Calculations on Cu2NiSc3 [Cmmm, no. 65] (at 4 gigapascals) with DFT (r2SCAN) (remark: without LO-TO splitting) yield a top optical phonon of 255 cm-1.
With SevenNet-l3i5 (machine-learned potential), we obtain for antiperovskite InLa3O (+2.25% strain along the [110] axis, no transverse cell relaxation) (remark: without LO-TO splitting) a top optical phonon of 259 cm-1.
Calculations on Sn2SSe [I41/amd, no. 141] with DFT (PBEsol) (remark: without LO-TO splitting) yield a top optical phonon of 166 cm-1.
Calculations on Cu3AsS4 [P-43m, no. 215] (biaxially strained by +3% in the (111) plane, cell otherwise fixed) with DFT (r2SCAN) (remark: without LO-TO splitting) yield a top optical phonon of 299 cm-1.